Simulation summary

PBEsol gives LaSc2Ga2N5 in R-3m (remark: without LO-TO splitting) a top optical phonon of 611 cm-1.
r²SCAN gives Ca<sub>2</sub>NiPd intermetallic in Fm-3m, cubic (remark: without LO-TO splitting) a top optical phonon of 220 cm-1.
PBEsol predicts that CaBeGe (calcium beryllium germanide) in F-43m, cubic (remark: without LO-TO splitting) has a top optical phonon of 317 cm-1.
PBEsol predicts that Nb<sub>5</sub>In intermetallic in P4/mmm, tetragonal ((001) in-plane biaxial strain of +3.6%) (remark: without LO-TO splitting) has a top optical phonon of 227 cm-1.
vdW-DF2 predicts that inverse perovskite Ca<sub>3</sub>SnO (remark: without LO-TO splitting) has a top optical phonon of 282 cm-1.
r²SCAN+D3(BJ) predicts that Li2SiS3 in Cmc21 (at 6 GPa) (remark: without LO-TO splitting) has a top optical phonon of 633 cm-1.
rVV10 predicts that PoSe<sub>2</sub> in C2/m, monoclinic (remark: doubtful: it relaxed to a cell whose proportions differ from the given one's by over 8%; without LO-TO splitting) has a top optical phonon of 156 cm-1.
HSE06 predicts that NbMo<sub>4</sub> intermetallic in R-3m, rhombohedral (remark: without LO-TO splitting) has a top optical phonon of 254 cm-1.
LDA gives ZrRu<sub>2</sub>In intermetallic in Fm-3m, cubic (remark: without LO-TO splitting) a top optical phonon of 192 cm-1.
r²SCAN predicts that Zn<sub>2</sub>BiS (zinc bismuth sulfide) in R-3m, rhombohedral (remark: without LO-TO splitting) has a top optical phonon of 175 cm-1.
PBEsol gives Rb2WOCl5 in I4mm (+1.5% uniaxial strain along [001]) (remark: without LO-TO splitting) a top optical phonon of 948 cm-1.
HSE06 gives GeSi<sub>5</sub>C<sub>2</sub> in Pmm2, orthorhombic (uniaxial strain ∥ [100]: +1.2%) (remark: without LO-TO splitting) a top optical phonon of 690 cm-1.
r²SCAN predicts that ScCo2Sn in Fm-3m (at 5 GPa) (remark: without LO-TO splitting) has a top optical phonon of 279 cm-1.
PET-OMat-S (machine-learned potential) predicts that ScCu<sub>2</sub>Ga<sub>3</sub> intermetallic in P6/mmm, hexagonal (remark: without LO-TO splitting) has a top optical phonon of 289 cm-1.
BEEF-vdW predicts that Cs2CdSnI6 in Fm-3m (remark: without LO-TO splitting) has a top optical phonon of 112 cm-1.
BEEF-vdW gives RuRhPt2 in P4/mmm (remark: without LO-TO splitting) a top optical phonon of 200 cm-1.